TiSnTe (space group P4/nmm, tetragonal), with the lattice vectors of ZrSnTe
functional: LDA
computed band gap: 0.0 eV

ZnO (space group P4$_{2}$/mmc, tetragonal)
functional: LDA+U
frequency of the lowest Γ-point optical mode (negative values denote imaginary frequencies): 113.6 cm^-1